Ca₄Ir₇As₆ (Im3̄m, No. 229) was studied in DFT (r2SCAN), where its imaginary part of the interband dielectric function at 3 eV equals 15 and its imaginary part of the interband dielectric function at 5 eV equals 9.6.

Sc₅AuZn₄ (P4/mmm, No. 123) was studied in DFT (r2SCAN), where its imaginary part of the interband dielectric function at 3 eV equals 11 and its imaginary part of the interband dielectric function at 5 eV equals 7.7.

Rh2IrSn4 (C2/m) was studied in DFT (r2SCAN), where its imaginary part of the interband dielectric function at 3 eV equals 15 and its imaginary part of the interband dielectric function at 5 eV equals 9.4.

Ti₈Ni₃Pd (P4/mmm, No. 123) was studied in DFT (r2SCAN), where its imaginary part of the interband dielectric function at 3 eV equals 14 and its imaginary part of the interband dielectric function at 5 eV equals 9.3.

SrNi2P (R-3m) was studied in DFT (r2SCAN), where its imaginary part of the interband dielectric function at 0.5 eV equals 13, its imaginary part of the interband dielectric function at 0.75 eV equals 9.1, its imaginary part of the interband dielectric function at 1 eV equals 8.4, its imaginary part of the interband dielectric function at 1.25 eV equals 8.1, its imaginary part of the interband dielectric function at 1.5 eV equals 10 and its imaginary part of the interband dielectric function at 2 eV equals 9.8.

NbVNi (Amm2, No. 38) was studied in DFT (r2SCAN), where its imaginary part of the interband dielectric function at 3 eV equals 21 and its imaginary part of the interband dielectric function at 5 eV equals 11.

Within DFT (r2SCAN), Ca₃Pd (Pnma, No. 62) is found to have an imaginary part of the interband dielectric function at 3 eV of 3.2 and an imaginary part of the interband dielectric function at 5 eV of 2.6.

Ti₂AgC (P6₃/mmc, No. 194) was studied in DFT (r2SCAN), where its imaginary part of the interband dielectric function at 0.5 eV equals 45, its imaginary part of the interband dielectric function at 0.75 eV equals 41, its imaginary part of the interband dielectric function at 1 eV equals 54, its imaginary part of the interband dielectric function at 1.25 eV equals 42, its imaginary part of the interband dielectric function at 1.5 eV equals 21 and its imaginary part of the interband dielectric function at 2 eV equals 12.